Simulation summary

crystal & space group & system & functional & remark & result \\
\hline
P42/nmc-phase HfO$_{2}$ whose cation sites are 12.5% Sc and whose O sites are 3.12% vacant, the vacancies compensating the dopant & - & 0% biaxial strain relative to the polar phase's (111) plane, lowest-energy orientation for this phase, one Hf$_{28}$Sc$_{4}$O$_{62}$ SQS cell & DFT-LDA & the same calculation in r2SCAN+rVV10 missed its lab check; the tetragonal cell is distorted, and is tetragonal only on average & energy difference from the polar Pca2_1 film, E − E$_{film}$(Pca2_1) 3.6 meV per formula unit \\
cubic gold & Fm-3m & isolated 1.19 nm thick (111) slab, 5 atomic planes, ordered array of 6.8 F adatoms per nm² on the upper surface, at 300 K, current flow in the [10-1] direction & r2SCAN meta-GGA & not checked against measurements & width-normalized ballistic conductance 10.1 G₀/nm; ballistic conductance per unit area 0.655 ×10¹⁵ S/m²; area-normalized ballistic conductance relative to bulk 0.726; fraction of bulk conductivity at the same constant scattering time 0.563; ballistic conductance relative to the clean film along the same crystal direction 0.702 \\
Mo(N(CH3)2)4 adsorbed on Si-terminated tetragonal MoSi2(112) precovered with 6.1 Cl per nm² & - & 1.65 nm² cell & RPBE//rev-vdW-DF2 & the same calculation in rev-vdW-DF2 missed its lab check on clean surfaces; the surface itself rearranges; includes a transfer of charge that depends on the cell, and is probably overstated; an adsorbed state may be short-lived; the search may have missed a lower arrangement of the layer; may include a further rebuilding of the surface; the clean surface was searched harder than the layer; it binds differently on the clean surface & adsorption energy difference from the bare surface (positive if weaker) -0.19 eV \\
amorphous In2O3 & - & In atom (bonded to 4 O at 2.02 to 2.13 Å), defect-free, quenched sample 6 & r²SCAN with semicore states & such values missed their lab check, which had only other elements; a learned potential made the glass & ¹¹⁵In quadrupole coupling C_Q (eQV_zz/h) 179 MHz \\
single aluminum vacancy near the interface of fully strained Al$_{0.5}$Ga$_{0.5}$N on (0001)-oriented GaN & - & d = 1.0 Å into Al$_{0.5}$Ga$_{0.5}$N from interface 2, (000-1) N-face of GaN abutting Al$_{0.5}$Ga$_{0.5}$N, NN: 4 N & HSE06 hybrid DFT & one site in one model; the defect moves or rebonds away from this site; not converged with the cell's size; a broken-symmetry spin state; this method missed its lab check & effective correlation energy U_eff at charge state +2 -0.31 eV \\
pristine (110) face of RuO$_{2}$ & - & ordered monolayer of the carboxylic acid C7H6O2 (R-COOH → RCOO* + H*, R = phenyl, H* on a surface anion), molecules packed at 2.55 per nm², 1 to a cell & BEEF-vdW on rev-vdW-DF2 geometries & not checked against measurements; r2SCAN+rVV10's magnetism here may be an artefact & WF of the uncoated surface 5.78 eV \\
amorphous GaZnO_x (Ga/Zn = 1/2) & - & O atom (neighbours Ga at 1.86 Å (which has 4 O), Ga at 1.91 Å (5 O), Zn at 1.94 Å (4 O)), no defects, quench #6, broadening = 1 eV, energy calibrated to expt. ZnO peak & LAK with a full core hole on r²SCAN geometries & not checked against measurements; a learned potential made the glass & maximum cross-section σ$_{max}$ of the 1st of 2 O K-edge absorption peaks 1.17 Mb; O K-edge absorption cross section at the 2nd of 2 peaks 0.95 Mb \\
aqueous PAA + HF oxidation of the Si–Ge bond of SiH(GeH$_{3}$)$_{2}$–GeH$_{3}$, a SiGe cluster model & - & 1 mol dm⁻³ preassociated etchant, 3 further water molecules treated explicitly, oxidation in one elementary step & LC-ωPBE-D3(BJ)/SMD//B3LYP-D4 & this method missed its lab check; ωB97M-V's barriers for Ge and SiGe are far above those from measured etch rates & ΔG‡(25 °C, largest rise from reactants or any earlier minimum) 142.5 kJ/mol; log10 of the Eyring rate constant per bond (s⁻¹) at 25 °C and 1 M preassociated etchant -12.2 \\
cluster of 4 Re atoms on Pt(111) & - & best structure from the search, no reaction with the substrate & r²SCAN+rVV10 & this method missed its lab check; the program warned about an electronic state & island binding energy per atom with respect to well-separated adatoms (> 0 if bound) 1.06 eV; dissociation energy for loss of one atom as an isolated adatom 1.70 eV; energy per atom above the bulk-metal reference 1.69 eV; E$_{b}$/n relative to isolated gas-phase atoms (positive = bound) 6.27 eV; dissociation energy into adsorbed 2-atom and 2-atom clusters 2.24 eV \\
Ru & P63/mmc & randomly placed Pt atoms on Ru sites, 3.1 per 100 lattice sites & DFT (PBEsol) & - & N(E$_{F}$) 0.90 states/(eV atom) \\
amorphous GaZnO_x (Ga/Zn = 1/1) & - & O atom (bonded to 2 Ga and 1 Zn; 3.41 Å from the defect) at an O vacancy (charge 0; the missing O was bonded to 2 Ga and 1 Zn; nearest metals Ga at 1.6 Å, Zn at 1.7 Å, Ga at 2.8 Å, Zn at 3.0 Å and Ga at 3.2 Å) & r2SCAN meta-GGA & such values missed their lab check; a learned potential made the glass & ¹⁷O quadrupolar coupling constant C_Q 4.29 MHz; quadrupolar asymmetry 0.46 \\
a free-standing (-111) film of 6 cation layers cut from monoclinic (P21/c) ZrO2 & - & with 2 H2O taken up on each face, doped with 1 Sr for Zr and 1 O vacancy per 44 Å² cell, dopants in the middle layers & r²SCAN+rVV10 & not checked against measurements & dopant solution energy (rocksalt SrO consumed, monoclinic ZrO$_{2}$ formed) 1.513 eV per Sr \\
theta-alumina & - & Ga$_{Al}$–Si$_{Al}$ pair, charge 0, spin 1/2, on the Al site with 4 O at a mean 1.77 Å and the Al site with 4 O at a mean 1.77 Å, about C1 symmetry, nucleus: Al with 6 O at 1.80 to 2.02 Å, 3.28 Å from the atom with the most spin & DD-PBE0 on HSE06 geometries & this charge is never the stable one; the isotropic part lacks core polarization & ²⁷Al Fermi contact coupling A$_{iso}$ 67.6 MHz; b(²⁷Al) = (A$_{∥}$ − A$_{iso}$)/2 3.63 MHz \\
reaction [Ga(C$_{2}$H$_{3}$O$_{2}$)$_{2}$(H$_{2}$O)$_{4}$]⁺ + C$_{2}$H$_{3}$O$_{2}$⁻ ⇌ [Ga(C$_{2}$H$_{3}$O$_{2}$)$_{3}$(H$_{2}$O)$_{3}$] + H$_{2}$O in water & - & ligand, in any protonation state: acetate & LC-ωPBE-D3(BJ)/SMD//B3LYP-D4 with no outer waters & the same calculation in ωB97M-V/SMD missed its lab check; the method's mean absolute error on like measurements is 10.4 log units & log10 of the association constant at 25 °C 9.4 \\
cluster of 5 Mn atoms on Ta(110) & - & lowest in energy among the flat-lying isomers & r²SCAN+rVV10 & its magnetic state differs between methods & d$_{min}$(Mn-Mn) in the cluster 2.88 Å; min. distance to a surface tantalum atom 2.61 Å; Q$_{Bader}$ of the cluster -0.31 e; Hirshfeld-partitioned net spin moment on the supported cluster 20.7 μ_B; metal–support adhesion energy of the whole cluster, with the free cluster held in its adsorbed shape (positive if bound) 13.87 eV \\
surface-hydroxylated m-HfO$_{2}$(001) (7.6 OH_br/nm²) & - & surface Hf atom (bonded to 6 O, and to O of the adsorbate; 1.1 Å below the adsorbate-free surface's top heavy atom) beside intact adsorbed HCOOH, at a coverage of 0.95/nm² & HSE06 ΔSCF on r²SCAN+rVV10 geometries & its lab check passed, but had no case like this; at best metastable, as a reacted form is lower; less sure for a transition metal in a compound & binding energy offset of the hafnium 4f7/2 photoemission peak from the substrate's own peak 0.11 eV \\
bare, unpassivated (110) GaAs & - & Pt atom (bonded to 4 C, and to As of the surface) of intact adsorbed Pt(MeCp)Me3, at a coverage of 0.74/nm² & PBEsol ΔSCF on r²SCAN+rVV10 geometries & its lab check passed, but had no case like this; partly dissociated, with a bond stretched by over 18%; its calibration, in a metal, may not carry over; less sure for a transition metal in a compound & Pt 4f7/2 binding energy (referenced to the vacuum level of the adsorbate-free surface, calibrated to one measured line) 77.95 eV \\
α-cristobalite SiO2(101) with 4.9 single silanols per nm² & - & band of the symmetric C-H stretch of CH3 bonded to Si (3 modes per cell) at the reacting site before the step O-SiMe3* + InMe3 → O-InMe2* + SiMe4 (earlier: SiMe3(NMe2) binds at O-H and loses NMe2 as HNMe2), 1.6 nm² cell & r²SCAN+rVV10 & - & d$_{avg}$ of the bonds involved in the stretching mode 1.095 Å; Cartesian interatomic force constant along the bond 30.0 eV/Å² \\
post-reactive complex in the gas-phase abstraction reaction of ReF$_{6}$ with SiCl$_{3}$ to give ReF$_{5}$ and SiCl$_{3}$F & - & multiplicity = 3 & ωB97M-V//ωB97X-D3(BJ) & not checked against measurements; strong spin-orbit coupling is left out & H(298 K) − ΣH(free reactants, 298 K) -327.2 kJ/mol \\
gas-phase proton-transfer reaction Ga(CH$_{3}$O)F$_{2}$ + CH$_{3}$OH → Ga(CH$_{3}$O)$_{2}$F + HF & - & - & ωB97M-V//ωB97X-D3(BJ) & - & ΔH of reaction at 298 K 23.9 kJ/mol; ΔG of reaction at 100 °C and 1 bar 33.4 kJ/mol; ΔG of reaction at 200 °C and 1 bar 36.5 kJ/mol; ΔG of reaction at 300 °C and 1 bar 39.6 kJ/mol; ΔG of reaction at 400 °C and 1 bar 42.7 kJ/mol \\
disilicon dinitride oxide & - & recoil event initiated on the silicon sublattice, sinoite, axes c < b < a, struck atom with 3 N and 1 O bonds, 200-atom supercell at 0 K, kick tilted about 3° from [010], 31° from aiming at a bonded neighbour, straight-line impact parameter 0.9 Å relative to the N atom 1.5 Å ahead, single MD run after a 51.4 eV kick & r²SCAN molecular dynamics & - & potential energy relative to the perfect crystal at 36.39 fs 31.10 eV; potential energy relative to the perfect crystal at 55.87 fs 35.07 eV; potential energy relative to the perfect crystal at 83.44 fs 38.60 eV; potential energy relative to the perfect crystal at 124.99 fs 34.04 eV; potential energy relative to the perfect crystal at 186.59 fs 28.25 eV; potential energy relative to the perfect crystal at 275.96 fs 26.43 eV \\
surface reaction Ni(CO)$_{4}$_ads → Ni(CO)$_{3}$_ads + CO_ads on Ni$_{2}$Al$_{3}$(10-11), Al termination & - & - & harmonic transition-state theory on optB88-vdW//rev-vdW-DF2 & the same calculation in rev-vdW-DF2 missed its lab check on barriers; a bond is so stretched that an adsorbate may be little more than its pieces & log₁₀(k_−1/s⁻¹), reverse step, per site with θ = 1 for each reacting adsorbate, T = 300 °C 4.4 \\
rearranged, initially bare β-Ga$_{2}$O$_{3}$(010) with 7.3 O/nm² each replaced by 2 F & - & removal of one surface atom as GaF3(g), 1.37 nm² supercell & RPBE//r²SCAN+rVV10 & not checked against measurements; a rebuilt layer, which a real surface needn't reach; an upper bound & lowest removal energy found among the sites, with any ligands supplied by the surface 2.26 eV \\
cubic nickel monoaluminide & Pm-3m & Rh randomly substituted for Ni, 6% of Ni sites, equivalent to 2.8 per 100 total lattice sites, no thermal vibrations, isotropic average & PBEsol + Kubo-Greenwood & - & residual resistivity ρ$_{0}$ 6.3 μΩ-cm; residual resistivity per unit defect concentration 2.2 μΩ cm per % of sites \\
out-diffusion of fluorine at the Al-terminated (001) surface of θ-CuAl$_{2}$ & - & weakest-bound F_ads of 7 per cell (9.6 atoms nm⁻²), starting 2.15–5 Å below the surface and ending in the first 2.15 Å below it, both at minimum-energy sites, coadsorbates staying on the surface & r²SCAN+rVV10 + harmonic transition-state theory on rescaled rev-vdW-DF2 geometries and vibrations & not checked against measurements; the layer reconstructs the surface, and other reconstructions may be lower; a whole plane shifted sideways, so it may depend on the slab's size; the saddle leads to a state with a displaced host atom & log₁₀ k (T = 200 °C, k in s⁻¹) 7.3; log₁₀ k (T = 300 °C, k in s⁻¹) 8.2; log₁₀ k (T = 400 °C, k in s⁻¹) 8.9 \\
free-standing 2H-WSe$_{2}$ monolayer with S replacing one Se atom and a neighbouring Se atom missing from the same plane & - & - & r²SCAN+rVV10 & a lower bound, as the guest's own compounds aren't counted; not checked against measurements & neutral-state formation energy at W-rich chemical potentials, with alpha-phase sulfur as the S source 0.83 eV; neutral-state formation energy at Se-rich chemical potentials, with alpha-phase sulfur as the S source 2.45 eV \\
β-silicon nitride & P6$_{3}$/m & Sc$_{Si}$ center, charge 0, spin 1/2, about Cs symmetry, nucleus: Sc with 4 N at 1.97 to 2.06 Å, part of the defect, 2.06 Å from the atom with the most spin & HSE06 hybrid DFT & not checked against measurements & eQV_zz/h at the ⁴⁵Sc nucleus 16.1 MHz; η$_{EFG}$ 0.40 \\
cubic tantalum carbide & Fm-3m & sheared along [110] on (001), cell otherwise free to relax & RPBE & - & true shear stress at a shear strain of 1.4% 2.45 GPa; true shear stress at a shear strain of 3.5% 6.16 GPa; true shear stress at a shear strain of 7% 12.2 GPa; true shear stress at a shear strain of 10.5% 17.9 GPa; true shear stress at a shear strain of 14% 23.4 GPa; true shear stress at a shear strain of 17.5% 28.1 GPa \\
(111) surface of germanium with every outermost atom terminated by a single hydrogen atom & - & etch step (*Ge)GeF3 → *GeF + GeF2(g) (GeF2 leaving; once the site has reacted with 2 HF), cell area 1.25 nm² & r²SCAN+rVV10 & its k-points omit Γ, so the gap may be too wide & computed gap between the highest occupied and lowest unoccupied levels of the thin slab before reaction, including surface states 1.47 eV; computed band gap of the thin slab at the transition state, including surface states 0.49 eV \\
otherwise H-passivated Ge(001)-2×1 surface & - & reaction AsH3(g) → AsH2* + H* (dissociative adsorption; AsH2 goes to the Ge atom and H to the Sn atom) at the two atoms of one dimer (bare Ge and bare Sn), 2.56 nm² supercell & transition-state theory on RPBE//r²SCAN+rVV10 & r2SCAN+rVV10 missed its lab check on barriers; a lower path may exist & base-10 logarithm of the per-site rate (s⁻¹, per free site) of barrier crossing from the gas at 1 Torr and 300 °C -3.2; base-10 logarithm of the per-site rate (s⁻¹, per free site) of barrier crossing from the gas at 1 Torr and 400 °C -2.4; base-10 logarithm of the per-site rate (s⁻¹, per free site) of barrier crossing from the gas at 1 Torr and 500 °C -1.8; log10 of the rate constant in s⁻¹ from the adsorbed state at 300 °C 5.9 \\
ZB indium phosphide & - & Pt$_{i}$ center, zero net charge & HSE06 (partly with r²SCAN force constants) + T-matrix and Boltzmann transport & the same calculation in r2SCAN missed its lab check; rough, as it's largely extrapolated to long waves; from a small supercell, whose images affect the defect strongly; rough, as an atom is too loosely held to be harmonic & κ$_{L}$ at 300 K with 1 × 10²¹ defects/cm³ 4.07 W/mK \\
seventh transition state in the aqueous cleavage of the Si-N bond of Si(NH2)3-NHSi(OH)3 (a cluster model of silicon nitride) by HF with H3O⁺ & - & 3 further explicit waters, etchant at 1 mol/L, its parts already together, associative path; at this point: Si-N breaks & B3LYP-D4/C-PCM & - & silicon–nitrogen separation along the bond to the leaving group 2.802 Å; magnitude of the imaginary vibrational frequency 82 cm^-1 \\